DFT results

## BaRhPt2Ga4 (R-3m), (10-10) surface, 3.7 Å film
r²SCAN results
mean nearest-neighbour distance: 2.558 Å
z_max − z_min of the slab's atomic positions: 5.730 Å
minimum interatomic distance: 2.318 Å

## Cs5HF4 (I4/m), neutral Cs interstitial, 30-atom cell, from the pure elements
LDA results
remark: doubtful: it includes the strain energy of another functional's geometry
defect formation enthalpy ΔHf: 2.78 eV

## Ti4Nb4Rh (1 1 0) surface (I4/mmm), 13.6-Å-thick slab
HISS results
calculated electronic band gap: 0.00 eV

## LiTiFePt (F-43m)
PET-OMat-S (machine-learned potential) results
B0: 100 GPa

## Ge3SiC4 (Cm)
r²SCAN results
calculated largest energy gap near the Fermi level: 0.227 eV
calculated electronic gap between occupied and empty levels: 0.227 eV

## CuAl2-type FeSn2
PBEsol+DMFT results
remark: not the ground state
maximum long-time d-shell magnetic moment in the paramagnetic phase: 1.465 μ_B
maximum short-time (τ = 0) d-shell moment: 2.158 μ_B
QP mass enhancement: 3.986

## Hf3TiSe8, sheet
HISS results
E_vac − E_CBM: 5.07 eV

## MnFeTi3O8 (Cm)
SOGGA results
remark: not the ground state; doubtful: it includes the strain energy of another functional's geometry
enthalpy of formation: -2.43 eV/atom

## Sc3Ag2Ga4 (0 0 1) surface (C2/m), 7.3-Å-thick slab
GGA-PBEsol results
E_surf: 1.24 J m⁻²

## NiMoO4 (Cmcm)
PET-OMat-S (machine-learned potential) results
B0: 65 GPa

## WMoCrC3 (P-6), Ni substituting for Cr, 1 in 6
r²SCAN results
electronic DOS in a window of about ±0.4 eV centered on the Fermi energy: 0.341 states/eV per atom

## Bi3As5Te6 (Pm)
r²SCAN results
average volume per atom: 30.5 Å³/atom